formula	symmetry	system	functional	result
NaSnF₂Cl	P2₁/m, no. 11	-	PET-MAD-S 1.6 (machine-learned potential)	frequency of the lowest Γ-point optical mode (negative values denote imaginary frequencies) 34.57 1/cm
Fe₅PtNi₂	I4/mmm, no. 139	-	AM05	magnetization M 1.84 μB/atom
Cu3SbTe4	Pmm2	Aem2 order	PBEsol	formation energy 0.02 eV atom⁻¹
GaNbF8	Cmmm	-	G0W0+BSE	Eb^exc of the direct-exciton ground state 1.718 eV; optical reflectance for 589 nm light 4.745 %; real refractive index (589 nm) 1.557